Calculated properties

ωB97M-V/SMD//B3LYP-D4 with no outer waters predicts that the aqueous-phase complexation reaction Ti(OH)<sub>4</sub>(H<sub>2</sub>O)<sub>2</sub> + NH<sub>3</sub> ⇌ Ti(NH<sub>3</sub>)(OH)<sub>4</sub> + 2 H<sub>2</sub>O (remark: not checked against measurements, and ωB97M-V/SMD's mean absolute error on binding constants is 8.1 log units) has a log K<sub>eq</sub> at 25 °C of 5.2 and a standard reaction free energy ΔG° at 25 °C of -29.4 kJ/mol.

ωB97M-V/C-PCM//B3LYP-D4 with no outer waters predicts that the complexation of aqueous [MoO<sub>2</sub>(OH)<sub>2</sub>(H<sub>2</sub>O)] by C<sub>6</sub>H<sub>5</sub>NO<sub>2</sub> to form [MoO<sub>2</sub>(C<sub>6</sub>H<sub>4</sub>NO<sub>2</sub>)(OH)(H<sub>2</sub>O)] with loss of H<sub>2</sub>O (ligand, in any protonation state: picolinate) (remark: not checked against measurements, and ωB97M-V/SMD's mean absolute error on binding constants is 8.1 log units) has a log K<sub>eq</sub> at 25 °C of 8.5.

r2SCAN-D4/SMD//B3LYP-D4 with 12 explicit outer waters gives [Ge(OH)<sub>5</sub>]⁻ + C<sub>3</sub>H<sub>4</sub>O<sub>4</sub> = [Ge(C<sub>3</sub>H<sub>2</sub>O<sub>4</sub>)(OH)<sub>3</sub>(H<sub>2</sub>O)]⁻ + H<sub>2</sub>O (aqueous) (ligand, in any protonation state: malonate) (remark: not checked against measurements, and ωB97M-V/SMD's mean absolute error on binding constants is 1.8 log units) a log K<sub>eq</sub> at 25 °C of 5.9.

LC-ωPBE-D3(BJ)/SMD//B3LYP-D4 with no outer waters predicts that the complexation of aqueous [As(OH)<sub>3</sub>] by C<sub>3</sub>H<sub>4</sub>O<sub>4</sub> to form [As(C<sub>3</sub>H<sub>3</sub>O<sub>4</sub>)(OH)<sub>2</sub>] with loss of H<sub>2</sub>O (ligand, in any protonation state: malonate) (remark: not checked against measurements, and ωB97M-V/SMD's mean absolute error on binding constants is 8.1 log units) has a log K<sub>eq</sub> at 25 °C of -1.4.

r2SCAN-D4/SMD//B3LYP-D4 with no outer waters gives [VOF<sub>3</sub>(OH)(H<sub>2</sub>O)]⁻ + HF = [VOF<sub>4</sub>(H<sub>2</sub>O)]⁻ + H<sub>2</sub>O (aqueous) (remark: not checked against measurements, and ωB97M-V/SMD's mean absolute error on binding constants is 8.1 log units) a log K<sub>eq</sub> at 25 °C of 7.3.

r2SCAN-D4/SMD//B3LYP-D4 with 12 explicit outer waters predicts that the aqueous equilibrium [MoCl(OH)3(H2O)2] + Cl⁻ + H⁺ ⇌ [MoOCl2(H2O)3] + H2O (remark: not checked against measurements, and ωB97M-V/SMD's mean absolute error on binding constants is 1.8 log units) has a log K<sub>eq</sub> at 25 °C of -3.1.

DLPNO-CCSD(T)/CBS//B3LYP-D4 plus ωB97M-V/SMD solvation with no outer waters gives the aqueous-phase complexation reaction Ti(OH)<sub>4</sub>(H<sub>2</sub>O)<sub>2</sub> + C<sub>5</sub>H<sub>8</sub>O<sub>2</sub> ⇌ Ti(C<sub>5</sub>H<sub>7</sub>O<sub>2</sub>)(OH)<sub>3</sub>(H<sub>2</sub>O) + 2 H<sub>2</sub>O (ligand, in any protonation state: acetylacetonate) (remark: not checked against measurements, and ωB97M-V/SMD's mean absolute error on binding constants is 8.1 log units) a log K<sub>eq</sub> at 25 °C of 8.1.

LC-ωPBE-D3(BJ)/SMD//B3LYP-D4 with no outer waters predicts that [VO<sub>2</sub>(OH)<sub>2</sub>]⁻ + C<sub>3</sub>H<sub>4</sub>O<sub>4</sub> = [VO<sub>2</sub>(C<sub>3</sub>H<sub>2</sub>O<sub>4</sub>)(H<sub>2</sub>O)]⁻ + H<sub>2</sub>O (aqueous) (ligand, in any protonation state: malonate) (remark: not checked against measurements, and ωB97M-V/SMD's mean absolute error on binding constants is 8.1 log units) has a log K<sub>eq</sub> at 25 °C of 2.2.

LC-ωPBE-D3(BJ)/SMD//B3LYP-D4 with no outer waters gives the aqueous-phase complexation reaction TaO(OH)<sub>3</sub>(H<sub>2</sub>O)<sub>2</sub> + C<sub>2</sub>H<sub>5</sub>NO<sub>2</sub> ⇌ TaO(C<sub>2</sub>H<sub>4</sub>NO<sub>2</sub>)(OH)<sub>2</sub>(H<sub>2</sub>O) + 2 H<sub>2</sub>O (ligand, in any protonation state: glycinate) (remark: not checked against measurements, and ωB97M-V/SMD's mean absolute error on binding constants is 8.1 log units) a log K<sub>eq</sub> at 25 °C of 7.2.

ωB97M-V/SMD//B3LYP-D4 with no outer waters predicts that the complexation of aqueous [VOF<sub>3</sub>(HF)(H<sub>2</sub>O)] by HF to form [VF<sub>5</sub>(H<sub>2</sub>O)] with loss of H<sub>2</sub>O (remark: not checked against measurements, and ωB97M-V/SMD's mean absolute error on binding constants is 8.1 log units) has a log K<sub>eq</sub> at 25 °C of -14.5 and a standard reaction free energy ΔG° at 25 °C of 82.7 kJ/mol.

ωB97M-V/SMD//B3LYP-D4 with 12 explicit outer waters gives the binding of C<sub>2</sub>H<sub>2</sub>O<sub>4</sub> to [MoO<sub>2</sub>(C<sub>2</sub>O<sub>4</sub>)(H<sub>2</sub>O)<sub>2</sub>] in water to give [MoO<sub>2</sub>(C<sub>2</sub>HO<sub>4</sub>)<sub>2</sub>(H<sub>2</sub>O)<sub>2</sub>] (ligand, in any protonation state: oxalate) (remark: not checked against measurements, and ωB97M-V/SMD's mean absolute error on binding constants is 1.8 log units; a species often fell apart among outer waters) a log K<sub>eq</sub> at 25 °C of -6.1 and a standard reaction free energy ΔG° at 25 °C of 34.9 kJ/mol.

PBE0-D3(BJ)/SMD//B3LYP-D4 with no outer waters predicts that the solution-phase reaction C<sub>2</sub>H<sub>4</sub>O<sub>2</sub> + [SiO<sub>2</sub>(OH)<sub>2</sub>]²⁻ → H<sub>2</sub>O + [SiO<sub>2</sub>(C<sub>2</sub>H<sub>3</sub>O<sub>2</sub>)(OH)]²⁻ (solvent: water) (ligand, in any protonation state: acetate) (remark: not checked against measurements, and ωB97M-V/SMD's mean absolute error on binding constants is 8.1 log units) has a log K<sub>eq</sub> at 25 °C of 0.2.

ωB97M-V/SMD//B3LYP-D4 with 12 explicit outer waters gives the aqueous equilibrium [AsO2(OH)2]⁻ + C3H4O4 ⇌ [As(C3H2O4)(OH)4]⁻ (ligand, in any protonation state: malonate) (remark: not checked against measurements, and ωB97M-V/SMD's mean absolute error on binding constants is 1.8 log units) a log K<sub>eq</sub> at 25 °C of -5.4 and a standard reaction free energy ΔG° at 25 °C of 31.0 kJ/mol.

r2SCAN-D4/SMD//B3LYP-D4 with 12 explicit outer waters predicts that [TiO(H<sub>2</sub>O)<sub>5</sub>]^2+ + NH<sub>2</sub>OH <=> [Ti(NH<sub>2</sub>O)(OH)(H<sub>2</sub>O)<sub>4</sub>]^2+ + H<sub>2</sub>O (aqueous) (ligand, in any protonation state: hydroxylamine) (remark: not checked against measurements, and ωB97M-V/SMD's mean absolute error on binding constants is 1.8 log units) has a log K<sub>eq</sub> at 25 °C of 8.6.

PBE0-D3(BJ)/SMD//B3LYP-D4 with no outer waters and a literature proton hydration energy gives the aqueous equilibrium [Ti(OH)4(H2O)2] + H2NSO3⁻ + H⁺ ⇌ [Ti(H2NSO3)(OH)3(H2O)2] + H2O (ligand, in any protonation state: sulfamate) (remark: not checked against measurements, and ωB97M-V/SMD's mean absolute error on binding constants is 8.1 log units) a log K<sub>eq</sub> at 25 °C of 5.3.

PBE0-D3(BJ)/SMD//B3LYP-D4 with 12 explicit outer waters predicts that the aqueous equilibrium [Zr(OH)4(H2O)2] + C2F3O2⁻ + H⁺ ⇌ [Zr(C2F3O2)(OH)3(H2O)2] + H2O (ligand, in any protonation state: trifluoroacetate) (remark: not checked against measurements, and ωB97M-V/SMD's mean absolute error on binding constants is 1.8 log units) has a log K<sub>eq</sub> at 25 °C of 6.6.